DFT results

Q: What does DFT-r2SCAN give for Er2MgGe2 in P4/mbm?
A: The ε2 at 0.5 eV excluding the intraband (Drude) term is 16, the ε2 at 0.75 eV excluding the intraband (Drude) term is 20, the ε2 at 1 eV excluding the intraband (Drude) term is 18, the ε2 at 1.25 eV excluding the intraband (Drude) term is 14, the ε2 at 1.5 eV excluding the intraband (Drude) term is 15 and the ε2 at 2 eV excluding the intraband (Drude) term is 19.

Task: estimate the DFT-HSE06 result for ZrPS in Immm.
Answer: calculated band gap 0.00 eV

Q: What does DFT-r2SCAN give for PrPd2Ge (praseodymium palladium germanide) in Pnma?
A: The R(450 nm) is 46 %, the R(550 nm) is 55 %, the R(633 nm) is 56 % and the R(650 nm) is 56 %.

Task: estimate the DFT-r2SCAN result for NaMgAlH6 in P42nm.
Answer: calculated band gap 3.41 eV

Q: What does r2SCAN+U give for MnFeNb4O12 (manganese iron niobium oxide) in P21?
A: The mean Bader charge on manganese atoms is 1.63 e, the mean Bader charge on iron atoms is 1.56 e, the mean Bader charge on niobium atoms is 2.84 e and the mean Bader charge on oxygen atoms is -1.21 e.

Q: What does r2SCAN+U give for CoIrO4 in Cmmm?
A: The magnetic moment per atom is 0.32 μB per atom.

Q: What does DFT-r2SCAN give for CaPtGe2Si in I4mm?
A: The plasma energy is 4.99 eV, the root-mean-square Fermi velocity is 7.84 ×10⁵ m/s, the λ × ρ0 is 16.4 ×10⁻¹⁶ Ω m², the min. plasma freq. is 4.67 eV, the maximum Drude plasma frequency is 5.14 eV and the best-axis ρλ is 16.0 ×10⁻¹⁶ Ω m².

Q: What does DFT-r2SCAN give for D023 MnPd3 in I4/mmm?
A: The ε2 at 0.5 eV excluding the intraband (Drude) term is 71, the ε2 at 0.75 eV excluding the intraband (Drude) term is 62, the ε2 at 1 eV excluding the intraband (Drude) term is 50, the ε2 at 1.25 eV excluding the intraband (Drude) term is 41, the ε2 at 1.5 eV excluding the intraband (Drude) term is 27 and the ε2 at 2 eV excluding the intraband (Drude) term is 19.

Q: What does r2SCAN with spin–orbit coupling give for BaCu2Te2 (barium copper telluride) in I4/mmm?
A: The VB spin splitting is 0.00 meV, the valence-band spin-splitting strength αv is 0.00 eV Å, the spin splitting ΔCB is 0.00 meV and the spin-splitting coefficient α for conduction electrons is 0.00 eV Å.

Task: estimate the DFT-r2SCAN result for Pt3Ag2Au in P-3m1.
Answer: R(450 nm) 55 %, R(550 nm) 60 %, R(633 nm) 64 % and R(650 nm) 65 %

Task: estimate the DFT-r2SCAN result for the 193Ir Mössbauer spectrum of Ti2IrZn5 in Pbam.
Answer: Ir isomer shift relative to Ir metal 1.42 mm/s

Q: What does DFT-r2SCAN give for LaRhAl4 in Cmcm?
A: The L* is 81, the a* is -2, the CIELAB b* is 4 and the CIELAB chroma C* is 5.

Task: estimate the DFT-r2SCAN result for the Ni-Pd-Au compound Ni2Pd6Au in C2/m.
Answer: calculated energy gap including spin-orbit interaction 0.00 eV

Task: estimate the r2SCAN+rVV10 shifted to the HSE06 gap result for Sr2ZnTe3 (strontium zinc telluride) in Pnma.
Answer: static refractive index n(0) 2.58, clamped-ion dielectric permittivity ε(∞) 6.66, real part of the complex refractive index at 589 nm 2.83, double refraction at long wavelengths 0.016, Δn at 589 nm 0.021 and photon energy at which the direct absorption coefficient reaches 1 μm⁻¹ 2.39 eV

Task: estimate the DFT-r2SCAN result for the Rh-Pd-Pt compound RhPd2Pt6 in C2/m.
Answer: volume 15.2 A^3/atom

Q: What does DFT-r2SCAN give for Zr2Ir12Si7 (zirconium iridium silicide) in P-3?
A: The Bader volume averaged over Zr sites is 13.4 Å^3, the Bader volume averaged over Ir sites is 18.9 Å^3 and the Bader volume averaged over Si sites is 7.7 Å^3.

Q: What does DFT-r2SCAN give for Ca2AlSbO6 in P21/c?
A: The electron band mass is 0.53 m0.

Q: What does DFT-r2SCAN give for the Ba-Zn-Ga-Sn compound Ba2ZnGa3Sn4 in P-4m2?
A: The C_abs/V of a small sphere in water (400–700 nm) is 11 μm²/μm³ and the C_abs/V of a small sphere in water (700–1350 nm) is 4.4 μm²/μm³.

Q: What does DFT-r2SCAN give for RuO2 (ruthenium dioxide) in P42/mnm?
A: The R(450 nm) is 23 %, the R(550 nm) is 37 %, the R(633 nm) is 44 % and the R(650 nm) is 44 %.

Task: estimate the DFT-r2SCAN result for Zr2MnGe2 (zirconium manganese germanide) in P4/mbm.
Answer: mean Bader charge on zirconium atoms 1.36 e, mean Bader charge on manganese atoms 0.14 e and mean Bader charge on germanium atoms -1.43 e

Q: What does DFT-r2SCAN give for Sc6PtAs2 in P-62m?
A: The number of electrons in occupied 3d states per Sc atom is 1.9, the Sc 3d-band center vs. EF (occupied states) is -1.93 eV, the number of electrons in occupied 5d states per Pt atom is 8.9, the Pt 5d-band center vs. EF (occupied states) is -4.08 eV, the number of electrons in occupied 4s states per As atom is 1.6 and the As 4s-band center vs. EF (occupied states) is -11.63 eV.

Task: estimate the DFT-r2SCAN result for PdPtAuB (palladium platinum gold boride) in R3m.
Answer: number of electrons in occupied 4d states per Pd atom 9.2, Pd 4d-band center vs. EF (occupied states) -3.39 eV, number of electrons in occupied 5d states per Pt atom 8.8, Pt 5d-band center vs. EF (occupied states) -4.09 eV, number of electrons in occupied 5d states per Au atom 9.8 and Au 5d-band center vs. EF (occupied states) -3.80 eV

Q: What does DFT-r2SCAN give for the Zr-Ni-Al compound Zr4Ni3Al16 in P4/mmm?
A: The shortest Ni–Al distance is 2.30 Å, the NN Al–Al separation is 2.62 Å and the shortest Zr–Al distance is 2.92 Å.

Q: What does DFT-r2SCAN give for TiCuAs2 in P4/nmm?
A: The reflectance dip wavelength is 440 nm and the R_min at the reflectivity dip is 51 %.